{"compound": "InN (indium(III) nitride)", "space_group": "#186", "system": "Mg solute atom at an In lattice site near the I2 SF on (0001), net charge -1 e", "method": "r2SCAN", "Bader charge of Mg (on the site nearest the fault plane) [e]": 1.70, "distance from Mg to its nearest atom (on the site nearest the fault plane) [Å]": 2.108, "Bader charge of Mg (far from the fault) [e]": 1.70, "distance from Mg to its nearest atom (far from the fault) [Å]": 2.107}
{"compound": "periclase (magnesia)", "system": "C_O, charge +4, atom: Mg with 5 O at 1.94 to 2.17 Å and 1 C at 2.14 Å, 2.1 Å from the defect", "method": "r2SCAN", "Bader charge of Mg (ground state) [e]": 1.64, "change in the Bader charge of Mg (from the perfect crystal) [e]": -0.03}
{"compound": "hexagonal gallium(III) nitride", "system": "V_N-Mg_Ga complex, charge +2, atom: Mg with 3 N at 1.96 to 1.97 Å, part of the defect", "method": "r2SCAN", "Bader charge of Mg (ground state) [e]": 1.59}
{"compound": "Mg (single atom) / free-standing pristine 1L InSe", "system": "in its adsorbed configuration", "method": "r2SCAN+rVV10", "Bader charge of Mg [e]": 1.05, "Hirshfeld moment of Mg [μB]": 0.22, "net spin moment [μB]": 0, "shortest Mg-Se distance [Å]": 2.75}